With r²SCAN, we obtain for an In_Al substitutional defect at the Σ5 (310)[001] symmetric tilt GB in CuAl2 (θ) (Al substitutional site, 1.5 Å off the boundary plane, 1 solute/0.91 nm²) (remark: not checked against measurements) a segregation energy from a substitutional site in bulk CuAl2 (negative if bound) of -0.11 eV.